First-principles data

Within DFT (PBEsol), Sr₂YAgSe₄ (strontium yttrium silver selenide) in #10 is found to have an average volume per atom of 26.2 Å³/atom.
Within PET-OMat-S (machine-learned potential), BeCu₂SnTe₄ (beryllium copper tin telluride) in #82 is found to have a heat of formation of -0.20 eV/atom.